α-cristobalite SiO2(101) terminated by 4.9 non-geminal single silanol groups per nm², reaction O-WCl4* + ZnEt2 → O-WEtCl3* + ZnEtCl (ligand swap with a co-reactant; following O-H* + WCl5 → O-WCl4* + HCl; the grafted W is bonded to one O and one OH of the surface), 1.63 nm² supercell by RPBE//r²SCAN+rVV10 (remark: not checked against measurements) -> ΔE‡ (from the adsorbed state) 0.13 eV, transition state energy with respect to the isolated reactants 0.59 eV, E_a,rev (from adsorbed products) 0.84 eV, overall activation energy, largest rise from any state to a later one, with desorption included 0.59 eV